{"formula": "RbAg5Se3", "sg": "P4/nbm", "xc": "HSE", "computed bandgap energy [eV]": 0.0}
{"formula": "CoFe2F8", "sg": "I-42m", "xc": "r2SCAN+U", "computed bandgap energy [eV]": 2.4}